Calculated properties

MgO (magnesium oxide) (Fm-3m), Sn_Mg, charge state +2; r2SCAN (remark: such values missed their lab check, which had only other elements; the frozen core may make Mg's shifts 10 to 20% too large); mean initial-state Mg 2p binding energy shift of 9 atoms at 3.1 Å from the defect centre, relative to the pristine crystal 0.89 eV